Simulation summary

Calculations on MgSnN2 (space group I-42d) with DFT-PBEsol yield a lowest optical phonon at the zone centre (negative if imaginary) of 162.8 cm⁻¹.
Calculations on Nb2SiC (space group #123) with DFT-PBE yield an elastic Debye temperature of 558.7 K.